Formula, Symmetry, Case, Theory, Remark, Result
monoclinic Tl3NpSn2Te6, "C2/m, #12", Mössbauer signal from 237Np nuclei, r2SCAN+rVV10, -, isomer shift against NpAl2 (Np) 3 mm/s
Ba2InTeS5, Cmc21, -, hybrid DFT (HSE06), -, theoretical band gap 0.00 eV
Sc2Ir5Sn, Pbam, -, DFT (r2SCAN), -, states at the Fermi level 0.40 per eV per atom
MoPd12Zn3, P4/mmm, -, DFT (r2SCAN), -, states at the Fermi level per eV per atom of its element (Mo 4d) 0.94; states at the Fermi level per eV per atom of its element (Pd 4d) 0.74; states at the Fermi level per eV per atom of its element (Zn 3d) 0.012
monoclinic In2NpBr6, "P2_1/c, #14", -, r2SCAN+rVV10, -, hole mass (at 4° from the normal to the ab plane) 0.82 m_e; hole mass (at 4° from a) 2.1 m_e; hole mass (along b) 4.3 m_e
La8PdAs3Te4, R-3m, -, r2SCAN+rVV10, "metallic, and in good metals electrons carry most of the heat", bulk over shear modulus 1.90; longitudinal sound speed 4.05 km/s; transverse sound speed 2.25 km/s; mean sound speed 2.51 km/s; Debye temperature 237 K; minimum lattice thermal conductivity 0.48 W/(m K)
Ru2MnGe, P4/mmm, -, DFT (r2SCAN), -, volume 13.3 Å³ per atom
rhombohedral La8Ge3Se4S, "R-3m, #166", -, r2SCAN+rVV10, -, plasma frequency 3.05 eV; rms Fermi velocity 6.06 ×10⁵ m/s; resistivity times mean free path 32.1 ×10⁻¹⁶ Ω m²
trigonal Sc2Rh3In, "P-3m1, #164", -, DFT (r2SCAN), -, resistivity times mean free path along worst axis 50.1 ×10⁻¹⁶ Ω m²
β-ThSi2, -, -, DFT (r2SCAN), -, field gradient Vzz (Th) -10.6 ×10²¹ V/m²; field gradient's asymmetry (Th) 0.00; quadrupole coupling size (Th) 799 MHz; highest NQR line (Th) 240 MHz; field gradient Vzz (Si) -2.90 ×10²¹ V/m²; field gradient's asymmetry (Si) 0.00
ZnHSe, C2/m, -, r2SCAN+rVV10, -, mean electron effective mass 0.24 electron masses
monoclinic SrLaI2Br2, "C2/c, #15", -, r2SCAN+rVV10, -, mean Bader basin volume (Sr) 19.7 Å³; mean Bader basin volume (La) 23.7 Å³; mean Bader basin volume (I) 47.3 Å³; mean Bader basin volume (Br) 35.6 Å³
Ti5FeRh4, P4/mmm, -, DFT (r2SCAN), -, unscreened plasma energy of free electrons 3.89 eV; least unscreened plasma energy over polarisations 3.83 eV; lowest plasmon 10.95 eV; sunlight absorbed by an opaque piece 42 %; daylight through a 10 nm film 26 %; width of hyperbolic range 0.00 eV
Sc4Pt2Zn3, P-3m1, -, DFT (r2SCAN), -, states at Fermi level with spin-orbit coupling 0.56 per eV per atom; cohesive energy with spin-orbit coupling 4.21 eV/atom
rhombohedral La2Co, "R-3m, #166", -, DFT (r2SCAN), -, interband ε2 (0.5 eV) 47; interband ε2 (0.75 eV) 33; interband ε2 (1 eV) 26; interband ε2 (1.25 eV) 26; interband ε2 (1.5 eV) 21; interband ε2 (2 eV) 22
tetragonal YAgAu, "I4mm, #107", -, DFT (r2SCAN), -, mean interband ε2 from 800 to 2500 nm 11